Computed values

Crystal	Space group	Method	E_form [eV atom⁻¹]
tetragonal NbRu	-	r²SCAN	-0.21
intermetallic Hf5In	P-62m, #189	r²SCAN	-0.09
calcium bismuth telluride Ca8Bi5Te	I-4, #82	r2SCAN+rVV10	-1.18
YIn2	Imma	r²SCAN	-0.56